transition state of the gas-phase protolysis Ni(CH2CHCH2)Cp + HN(CH3)2 → Ni(N(CH3)2)Cp + CH3CHCH2, along the singlet reaction coordinate
functional: ωB97X-D3(BJ)
Ni-C distance (breaking bond): 2.07 Å
Ni-C Mayer bond order (breaking bond): 0.90
H-N distance (breaking bond): 1.40 Å
H-N Mayer bond order (breaking bond): 0.27
Ni-N distance (forming bond): 1.88 Å
Ni-N Mayer bond order (forming bond): 0.66

gas-phase formation of Ni(CH2CHCH2)(CH3CH2O) and CH3CHCH2 from Ni(CH2CHCH2)2 and CH3CH2OH by protonolysis
functional: ωB97X-D3(BJ)
Ni-C distance (reacting bond in the first reactant): 1.97 Å
Ni-C Mayer bond order (reacting bond in the first reactant): 1.75
Hirshfeld charge on the Ni in the first reactant: 0.10 e
H-O distance (reacting bond in the second reactant): 0.96 Å
H-O Mayer bond order (reacting bond in the second reactant): 0.98

transition state of the gas-phase protolysis NiCp2 + CH3C(O)OH → Ni(CH3C(O)O)Cp + CpH, on the triplet potential energy surface
functional: ωB97X-D3(BJ)
Ni-C distance (breaking bond): 2.29 Å
Ni-C Mayer bond order (breaking bond): 0.80
H-O distance (breaking bond): 1.28 Å
H-O Mayer bond order (breaking bond): 0.39
Ni-O distance (forming bond): 1.99 Å
Ni-O Mayer bond order (forming bond): 0.47

Cu in Fm-3m, no. 225, Ni_Cu + C_i defect complex, 108-atom host supercell
functional: DFT (r2SCAN)
Ni-C distance (in the most stable configuration found): 1.78 Å

transition state of the gas-phase silylation Ni(CH2CHCH2)Cp + Si2Cl6 → Ni(SiCl3)Cp + SiCl3CH2CHCH2, singlet channel, step 1 out of 2
functional: ωB97X-D3(BJ)
Ni-C distance (bond that the reaction breaks): 2.04 Å
Ni-C Mayer bond order (bond that the reaction breaks): 1.86
Si-Si distance (bond that the reaction breaks): 2.56 Å
Si-Si Mayer bond order (bond that the reaction breaks): 0.61
Ni-Si distance (bond that the reaction forms): 2.28 Å
Ni-Si Mayer bond order (bond that the reaction forms): 0.61

gas-phase protolysis Ni(CH2CHCH2)Cp + (CH3)2NNH2 → Ni(CH3N(CH3)NH)Cp + CH3CHCH2
functional: ωB97X-D3(BJ)
Ni-C distance (reacting bond in the first reactant): 1.94 Å
Ni-C Mayer bond order (reacting bond in the first reactant): 1.96
Hirshfeld charge on the Ni in the first reactant: 0.10 e
H-N distance (reacting bond in the second reactant): 1.01 Å
H-N Mayer bond order (reacting bond in the second reactant): 0.99